First-principles data

| compound | system | functional | remark | result |
|---|---|---|---|---|
| Br in place of one Al atom 2.5 Å below the Al/Sc-terminated Al3Sc(111) surface | - | r²SCAN+rVV10 on rescaled rev-vdW-DF2 geometries | the same calculation in rev-vdW-DF2 missed its lab check on pure metals; metastable, as the impurity lies over 1 eV lower away from the site | reaction energy for substituting Br for Al, consuming HBr(g) and yielding ½ H2(g) and Al(s) 1.53 eV; E_seg (vs. equivalent site 4.9 Å deep, negative when this site is preferred) -0.43 eV |
| Cl_Si defect 2.3 Å beneath the Mo/Si-terminated tetragonal MoSi2(110) surface | - | rev-vdW-DF2 | this method missed its lab check on pure metals | reaction energy for substituting Cl for Si, consuming HCl(g) and yielding ½ H2(g) and Si(s) 3.39 eV; E_seg (vs. equivalent site 4.5 Å deep, negative when this site is preferred) -0.31 eV |
| C_Si in C54-TiSi2(131) (Si/Ti termination, site depth 2.8 Å) | c > b > a cell setting, C does not stay on the site when relaxed | RPBE on rescaled rev-vdW-DF2 geometries | the same calculation in rev-vdW-DF2 missed its lab check on pure metals | ΔEf(C_Si) vs. CH4(g) − 2 H2(g) and solid Si 4.06 eV; E_seg (vs. equivalent site 4.6 Å deep, negative when this site is preferred) -0.34 eV |
| Br in place of one Rh atom 3.3 Å below the Si-terminated MnP-type RhSi(011) surface | axes b < a < c | RPBE on rescaled rev-vdW-DF2 geometries | the same calculation in rev-vdW-DF2 missed its lab check on pure metals; a whole plane shifted sideways, so it may depend on the slab's size; metastable, as a structure with a displaced host atom lies lower | reaction energy for substituting Br for Rh, consuming HBr(g) and yielding ½ H2(g) and Rh(s) 5.25 eV |
| Sn in place of one Mo atom 2.5 Å below the Mo(111) surface | - | BEEF-vdW on rescaled rev-vdW-DF2 geometries | the same calculation in rev-vdW-DF2 missed its lab check on pure metals | energy to substitute tin for molybdenum, with solid α-tin and solid molybdenum as reservoirs 1.30 eV; E_seg (vs. equivalent site 5.2 Å deep, negative when this site is preferred) 0.19 eV |
| tantalum replacing one host atom in the outermost plane of the copper (111) surface | - | RPBE on rescaled rev-vdW-DF2 geometries | the same calculation in rev-vdW-DF2 missed its lab check on pure metals | substitution energy E_sub (Ta on the Cu site, elemental solid reference states) 1.69 eV; E_seg (vs. equivalent site 4.1 Å deep, negative when this site is preferred) 0.52 eV |
| single Sb-for-Si substitution 4.4 Å under the mixed Co–Si termination of CoSi(100) | - | RPBE on rescaled rev-vdW-DF2 geometries | the same calculation in rev-vdW-DF2 missed its lab check on pure metals; the clean slab may be magnetic | substitution energy of Sb for Si (Sb referenced to gas-phase SbH3 minus 3/2 H2, Si to solid Si) 1.67 eV |
| I in place of one Al atom in the top plane of the Al/Ir-terminated IrAl(110) surface | I relaxes off the site | RPBE on rescaled rev-vdW-DF2 geometries | the same calculation in rev-vdW-DF2 missed its lab check on pure metals | reaction energy for substituting I for Al, consuming HI(g) and yielding ½ H2(g) and Al(s) 1.60 eV; E_seg (vs. equivalent site 4.4 Å deep, negative when this site is preferred) -6.08 eV |
| substitutional Ga at a top-layer Ni site of the Ni-terminated δ-Ni2Si(100) surface | unit cell with b < a < c | BEEF-vdW on rescaled rev-vdW-DF2 geometries | the same calculation in rev-vdW-DF2 missed its lab check on pure metals; the clean slab may be magnetic | formation energy of substitutional Ga on the Ni site relative to GaH3(g) − 3/2 H2(g) and ferromagnetic Ni(s) -1.62 eV |
| single germanium solute atom on a substitutional site 4.5 Å below the (111) surface of palladium | - | RPBE on rescaled rev-vdW-DF2 geometries | the same calculation in rev-vdW-DF2 missed its lab check on pure metals | substitution energy E_sub (Ge on the Pd site, elemental solid reference states) -1.63 eV |
| one C atom replacing one Si atom 1.9 Å under the Si-terminated (10-12) face of TaSi2 | C moves off-site on relaxation | rev-vdW-DF2 | this method missed its lab check on pure metals | ΔEf(C_Si) vs. CH4(g) − 2 H2(g) and solid Si 3.09 eV; E_seg (vs. equivalent site 4.2 Å deep, negative when this site is preferred) -1.00 eV |
| In-substituted RhAl(110) (one Al replaced in the terminating Al/Rh plane) | - | RPBE on rescaled rev-vdW-DF2 geometries | the same calculation in rev-vdW-DF2 missed its lab check on pure metals | substitution energy of In for Al (In referenced to gas-phase InH3 minus 3/2 H2, Al to solid Al) -1.35 eV; E_seg (vs. equivalent site 4.3 Å deep, negative when this site is preferred) -1.67 eV |
| W substituting for one Si atom in the outermost atomic layer of Si-terminated NiSi2(111) | W moves off-site on relaxation | RPBE on rescaled rev-vdW-DF2 geometries | the same calculation in rev-vdW-DF2 missed its lab check on pure metals | substitution energy E_sub (W on the Si site, elemental solid reference states) 0.89 eV; E_seg (vs. equivalent site 4.6 Å deep, negative when this site is preferred) -0.46 eV |
| Hf in place of one Co atom in the top plane of the ferromagnetic Co(0001) surface | - | rev-vdW-DF2 | this method missed its lab check on pure metals | E_f(Hf_Co) vs. solid Hf and FM bulk Co -0.75 eV; E_seg (vs. equivalent site 4.0 Å deep, negative when this site is preferred) -0.72 eV |
| Si in place of one Ni atom 0.1 Å below the Ni/Si-terminated NiSi(010) surface | axes b < a < c | RPBE on rescaled rev-vdW-DF2 geometries | the same calculation in rev-vdW-DF2 missed its lab check on pure metals | E_f(Si_Ni) vs. solid Si and FM bulk Ni 0.81 eV; E_seg (vs. equivalent site 5.0 Å deep, negative when this site is preferred) -1.66 eV |
| single Sb-for-Ir substitution 0.8 Å under the terminating Si plane of IrSi(011) | antimony atom shifts off its nominal site on relaxing, crystal axes b < a < c | rev-vdW-DF2 | this method missed its lab check on pure metals; metastable, as the impurity lies lower away from the site | substitution energy of Sb for Ir (Sb referenced to gas-phase SbH3 minus 3/2 H2, Ir to solid Ir) -0.99 eV |
| titanium replacing one host atom in the outermost plane of the ruthenium (10-10) surface | - | BEEF-vdW on rescaled rev-vdW-DF2 geometries | the same calculation in rev-vdW-DF2 missed its lab check on pure metals | substitution energy E_sub (Ti on the Ru site, elemental solid reference states) -1.57 eV; E_seg (vs. equivalent site 4.6 Å deep, negative when this site is preferred) -0.47 eV |
| one S atom replacing one Si atom 0.4 Å under the Si-terminated (10-12) face of NbSi2 | - | rev-vdW-DF2 | this method missed its lab check on pure metals | formation energy of substitutional S on the Si site relative to H2S(g) − H2(g) and Si(s) -1.44 eV; E_seg (vs. equivalent site 4.1 Å deep, negative when this site is preferred) -1.63 eV |
| As in place of one Ni atom 2.0 Å below the ferromagnetic Ni(111) surface | - | r²SCAN+rVV10 on rescaled rev-vdW-DF2 geometries | the same calculation in rev-vdW-DF2 missed its lab check on pure metals | formation energy of substitutional As on the Ni site relative to AsH3(g) − 3/2 H2(g) and ferromagnetic Ni(s) -0.97 eV; E_seg (vs. equivalent site 4.0 Å deep, negative when this site is preferred) 0.11 eV |
| silicon substituted for one zirconium atom 4.3 Å beneath the silicon-terminated (021) surface of ZrSi2 | axes c < a < b | r²SCAN+rVV10 on rescaled rev-vdW-DF2 geometries | the same calculation in rev-vdW-DF2 missed its lab check on pure metals | substitution energy E_sub (Si on the Zr site, elemental solid reference states) 5.12 eV |
| tungsten replacing one host atom in the outermost plane of the titanium (0001) surface | - | RPBE on rescaled rev-vdW-DF2 geometries | the same calculation in rev-vdW-DF2 missed its lab check on pure metals; magnetic, but relaxed without spin | substitution energy E_sub (W on the Ti site, elemental solid reference states) 0.61 eV |
| single silver solute atom on a substitutional site 4.3 Å below the (111) surface of rhodium | - | BEEF-vdW on rescaled rev-vdW-DF2 geometries | the same calculation in rev-vdW-DF2 missed its lab check on pure metals | substitution energy E_sub (Ag on the Rh site, elemental solid reference states) 1.20 eV |
| single C-for-Mo substitution 1.5 Å under the terminating Si plane of Mo3Si(110) | C moves off-site on relaxation | BEEF-vdW on rescaled rev-vdW-DF2 geometries | the same calculation in rev-vdW-DF2 missed its lab check on pure metals | ΔEf(C_Mo) vs. CH4(g) − 2 H2(g) and solid Mo 3.80 eV; E_seg (vs. equivalent site 4.1 Å deep, negative when this site is preferred) -0.47 eV |
| single Zr-for-Ni substitution 4.2 Å under the mixed Al–Ni termination of NiAl(110) | - | r²SCAN+rVV10 on rescaled rev-vdW-DF2 geometries | the same calculation in rev-vdW-DF2 missed its lab check on pure metals | E_f(Zr_Ni) vs. solid Zr and FM bulk Ni 2.80 eV |
| amorphous Ti42C17N41 with one Ti atom replaced by Cu | averaged over sites | PBEsol on r²SCAN geometries | not checked against measurements; a learned potential made the glass | substitutional formation energy referenced to bulk Cu and bulk Ti 3.93 eV |
| Ni substituting for one Al atom in the outermost atomic layer of Al-terminated θ-CuAl2(001) | - | r²SCAN+rVV10 on rescaled rev-vdW-DF2 geometries | the same calculation in rev-vdW-DF2 missed its lab check on pure metals | substitution energy relative to bulk Al and ferromagnetic bulk Ni 0.02 eV; E_seg (vs. equivalent site 4.7 Å deep, negative when this site is preferred) 0.00 eV |
| single Sn-for-Ti substitution 1.3 Å under the terminating Al plane of Al3Ti(110) | Sn moves off-site on relaxation | rev-vdW-DF2 | this method missed its lab check on pure metals | energy to substitute tin for titanium, with solid α-tin and solid titanium as reservoirs 1.60 eV; E_seg (vs. equivalent site 4.0 Å deep, negative when this site is preferred) -0.63 eV |
| one S atom replacing one Si atom 3.1 Å under the Si-terminated (011) face of PtSi | unit cell with b < a < c | r²SCAN+rVV10 on rescaled rev-vdW-DF2 geometries | the same calculation in rev-vdW-DF2 missed its lab check on pure metals | formation energy of substitutional S on the Si site relative to H2S(g) − H2(g) and Si(s) 2.37 eV; E_seg (vs. equivalent site 5.1 Å deep, negative when this site is preferred) 0.33 eV |
| single gallium solute atom on a substitutional site 2.2 Å below the (111) surface of iridium | - | rev-vdW-DF2 | this method missed its lab check on pure metals | substitution energy of Ga for Ir (Ga referenced to gas-phase GaH3 minus 3/2 H2, Ir to solid Ir) -2.00 eV; E_seg (vs. equivalent site 4.4 Å deep, negative when this site is preferred) -0.40 eV |
| tin replacing one silicon atom in the topmost atomic plane of the cobalt/silicon-terminated (110) surface of CoSi2 | - | rev-vdW-DF2 | this method missed its lab check on pure metals | energy to substitute tin for silicon, with solid α-tin and solid silicon as reservoirs -0.07 eV; E_seg (vs. equivalent site 3.8 Å deep, negative when this site is preferred) -1.70 eV |
| single Pt-for-Ru substitution 2.1 Å under the mixed Al–Ru termination of RuAl(110) | - | r²SCAN+rVV10 on rescaled rev-vdW-DF2 geometries | the same calculation in rev-vdW-DF2 missed its lab check on pure metals; the slab may have a lower magnetic state | substitution energy E_sub (Pt on the Ru site, elemental solid reference states) -1.35 eV; E_seg (vs. equivalent site 4.2 Å deep, negative when this site is preferred) 0.12 eV |
| Al substituting for one W atom at a depth of 1.2 Å in Si-terminated tetragonal WSi2(112) | - | BEEF-vdW on rescaled rev-vdW-DF2 geometries | the same calculation in rev-vdW-DF2 missed its lab check on pure metals | substitution energy E_sub (Al on the W site, elemental solid reference states) 2.09 eV; E_seg (vs. equivalent site 5.1 Å deep, negative when this site is preferred) -0.16 eV |